When HfSeS in P3̄m1, #164 is calculated with r²SCAN+rVV10, the frequency of the lowest Γ-point optical mode (negative values denote imaginary frequencies) is 15.49 cm^-1.

When PdAu₂In₃ in R3m, #160 is calculated with PET-MAD-S 1.6 (machine-learned potential), the frequency of the lowest Γ-point optical mode (negative values denote imaginary frequencies) is 29.63 cm^-1.

When PtPd₂CoSi₄ in Pm, #6 is calculated with MACE-MPA-0 (machine-learned potential), the frequency of the lowest Γ-point optical mode (negative values denote imaginary frequencies) is 68.59 cm^-1.

We ran PBEsol on cubic inverse perovskite Ca₃GeO (remark: doubtful) and found that its frequency of the lowest Γ-point optical mode (negative values denote imaginary frequencies) is 102.8 cm^-1.

When NaAs in P4/mmm, #123 is calculated with PET-MAD-S 1.6 (machine-learned potential), the frequency of the lowest Γ-point optical mode (negative values denote imaginary frequencies) is 137.9 cm^-1.

When SnZnO₂ in R3m, #160 is calculated with PBEsol, the frequency of the lowest Γ-point optical mode (negative values denote imaginary frequencies) is 51.12 cm^-1.

When Sr₂Zn₄TlIn in R3̄m, #166 is calculated with PBE+D3, the frequency of the lowest Γ-point optical mode (negative values denote imaginary frequencies) is 47.46 cm^-1.

We ran PET-OMat-S (machine-learned potential) on Fe₂Co₃Pt₃ in P4mm, #99 and found that its frequency of the lowest Γ-point optical mode (negative values denote imaginary frequencies) is 94.04 cm^-1.

When SnSiO₄ in Cmmm, #65 is calculated with PET-MAD-S 1.6 (machine-learned potential), the frequency of the lowest Γ-point optical mode (negative values denote imaginary frequencies) is 152.1 cm^-1.

Experiment gives unstrained AlN (P63mc) an electronic permittivity of 4.6. We ran PBEsol on 2H-AlN (+0.5% uniaxial strain along [0001]) and found that its frequency of the lowest Γ-point optical mode (negative values denote imaginary frequencies) is 234.2 cm^-1 and its ε∞ (isotropic average) is 4.571.

When stannite Cu₂ZnGeTe₄ (+3% uniaxial strain along [001]) is calculated with PBEsol, the frequency of the lowest Γ-point optical mode (negative values denote imaginary frequencies) is 52.85 cm^-1.

When ScSn₂NbO₆ in Amm2, #38 is calculated with PBE, the frequency of the lowest Γ-point optical mode (negative values denote imaginary frequencies) is 64.49 cm^-1.

We ran PET-OMat-S (machine-learned potential) on Mg₃Zn₃Ga₄N₈ in C2, #5 and found that its frequency of the lowest Γ-point optical mode (negative values denote imaginary frequencies) is 44.07 cm^-1.

We ran PBEsol on Zn4S3Te in P3m1 and found that its frequency of the lowest Γ-point optical mode (negative values denote imaginary frequencies) is 35.05 cm^-1.

When TiMo in Cmmm, #65 is calculated with AM05, the frequency of the lowest Γ-point optical mode (negative values denote imaginary frequencies) is 177.4 cm^-1.

We ran CHGNet 0.3.0 (machine-learned potential) on a 2D slab of TaS₂ (+4% biaxial strain in its plane) and found that its frequency of the lowest Γ-point optical mode (negative values denote imaginary frequencies) is 144.5 cm^-1.

When MnSe in P6₃/mmc, #194 (at 8 GPa) is calculated with revPBE (remark: not the ground state; doubtful), the frequency of the lowest Γ-point optical mode (negative values denote imaginary frequencies) is 150.2 cm^-1.

We ran r²SCAN+rVV10 on 1T-PtSe₂ in P3̄m1, #164 (remark: doubtful: it relaxed to a cell whose proportions differ from the given one's by over 8%) and found that its frequency of the lowest Γ-point optical mode (negative values denote imaginary frequencies) is 176.3 cm^-1.

When a 2D slab of ZrS₂ (+2% biaxial strain in its plane) is calculated with MACE-MPA-0 (machine-learned potential), the frequency of the lowest Γ-point optical mode (negative values denote imaginary frequencies) is 148.5 cm^-1.

We ran PBEsol on tausonite (SrTiO₃) (+2% uniaxial strain along [110]) and found that its frequency of the lowest Γ-point optical mode (negative values denote imaginary frequencies) is -139.4 cm^-1.

When ZrCrN₂ in P4/mmm, #123 is calculated with PBE, the frequency of the lowest Γ-point optical mode (negative values denote imaginary frequencies) is 162.5 cm^-1.

We ran PET-MAD-S 1.6 (machine-learned potential) on Ba₄Bi₂PN in Amm2, #38 and found that its frequency of the lowest Γ-point optical mode (negative values denote imaginary frequencies) is -49.17 cm^-1.

When In₂SeS in P6̄m2, #187 is calculated with LDA, the frequency of the lowest Γ-point optical mode (negative values denote imaginary frequencies) is 25.63 cm^-1.

We ran PET-OMat-S (machine-learned potential) on Na₂Ca₂AsSb in P4mm, #99 and found that its frequency of the lowest Γ-point optical mode (negative values denote imaginary frequencies) is -53.80 cm^-1.